Computed values

[LDA] CoRhIrV (No. 47): heat of formation = -0.39 eV/atom